{"compound": "In2Ga2AlN5", "space_group": "#8", "system": "Ge_Al defect, doped with 25% germanium", "method": "r²SCAN", "unit-cell parameter a [angstrom]": 10.93, "length of lattice vector b [angstrom]": 3.294, "c lattice constant [angstrom]": 8.151, "average distance from the dopant site to its 4 nearest neighbors [angstrom]": 1.904, "ΔV_atom/V_atom [%]": 0.962}
{"compound": "Y2Zn4GaAl3", "space_group": "#115", "method": "MVS", "average DOS within approximately ±0.4 eV of the Fermi level [states/eV per atom]": 0.249}
{"compound": "CoPtCu", "space_group": "#107", "system": "(100)-oriented surface, 10.6 Å thick film", "method": "GGA-PBEsol", "average DOS within approximately ±0.2 eV of the Fermi level [states/eV per atom]": 1.110, "spin polarisation in the vicinity of the Fermi level [%]": -63.31, "largest atomic spin magnetic moment [μ_B]": 1.954}
{"compound": "Mo2SSe2Te", "system": "V_Se^{0} defect (site 1 of 2) in a sheet, 36 atoms per supercell", "method": "mBEEF", "computed widest band gap in the vicinity of the Fermi level [eV]": 0.904, "computed electronic gap between occupied and empty levels [eV]": 0.904}
{"compound": "IrRh2Al3", "space_group": "#123", "system": "Ir_Al^{0} defect (next to 8 Rh), supercell size: 24 atoms, reference: pure elements", "method": "MACE-MPA-0 (machine-learned potential)", "E_form [eV]": 3.54}
{"compound": "PdAu4In2", "space_group": "#65", "system": "Ag_In defect, 1/8 substitution", "method": "HSE12s", "average DOS within approximately ±0.4 eV of the Fermi level [states/eV per atom]": 0.295}
{"compound": "YCo2P2", "space_group": "P-3m1", "method": "r2SCAN+SOC", "average DOS within approximately ±0.4 eV of the Fermi level [states/eV per atom]": 0.642}
{"compound": "MgP2", "space_group": "#33", "system": "V_Mg^{0} defect, 48 atoms per supercell", "method": "r²SCAN", "mean radial shift ⟨Δr⟩ of the defect's first neighbours (negative if inward) [angstrom]": -0.017, "maximum host-atom displacement [angstrom]": 0.193}
{"compound": "FrRb2Br3", "space_group": "#164", "system": "(10-10)-oriented surface, 8.6 Å thick film", "method": "SG4", "VBM depth below vacuum [eV]": 4.78}
{"compound": "Rh7Sn", "space_group": "#225", "system": "In_Sn defect, 1/4 substitution", "method": "HSE06", "remark": "doubtful", "substitution energy [eV]": 0.48}
{"compound": "In3Se2S", "space_group": "#156", "system": "V_In^{0} defect (site 1 of 6), 36 atoms per supercell", "method": "r2SCAN+D3(BJ)", "remark": "doubtful: the moment doesn't fit the electron count, so bands are partly filled on this k-mesh", "net spin magnetic moment per cell [μ_B]": 0.556, "largest atomic spin magnetic moment [μ_B]": 0.071}
{"compound": "LaAuGe", "space_group": "P-6m2", "system": "(11-20) surface, 11.0 Å film", "method": "r2SCAN+SOC", "remark": "doubtful: it includes the strain energy of another functional's geometry", "surface energy γ [J/m2]": 1.21}
{"compound": "ScNbPt2Sn2", "space_group": "#31", "system": "(100)-oriented surface, 8.8 Å thick film", "method": "GGA-PBEsol", "surface energy γ [J/m2]": 1.82}
{"compound": "In4Al3As2Sb5", "space_group": "#8", "system": "Sn_Al defect (next to 4 Sb), 1/9 substitution", "method": "HSE06", "substitution energy [eV]": 1.14}
{"compound": "VSb3Se8", "space_group": "#166", "system": "sheet, N = 2 layers", "method": "LDA", "magnetic moment [μ_B/atom]": 0.08}
{"compound": "RhPt8Al2", "space_group": "C2/m", "system": "(100) surface, 13.3 Å film", "method": "HSE12s", "average DOS within approximately ±0.2 eV of the Fermi level [states/eV per atom]": 0.604}